## beryllium diphosphide(001) surface [No. 92], 17.0-Å-thick slab
r2SCAN results
conduction band minimum below the vacuum level: 4.05 eV

## In2HfCl2Br4 [C2/m], (001) surface, 17.9 Å film
HISS+SOC results
conduction band minimum below the vacuum level: 3.19 eV

## AgBSe₂, aluminum on the boron site in a sheet, site fraction 1/8
LDA results
remark: doubtful
conduction band minimum below the vacuum level: 4.02 eV

## MgCN2, (11-20) film, about 8 Å thick, with Cd for the outermost Mg
PBEsol results
conduction band minimum below the vacuum level: 2.44 eV